Within HSE06 hybrid DFT, Nb on Zr's site next to Sc on Zr's site in monoclinic ZrO2 (space group P21/c) (charge +1, spin 1/2, about C1 symmetry) (remark: a lower, rearranged state exists) is found to have a net spin on all the Nb atoms of 0.00 electrons, a net spin on all the O atoms of 1.04 electrons, a net spin on all the Sc atoms of -0.01 electrons and a net spin on all the Zr atoms of -0.03 electrons.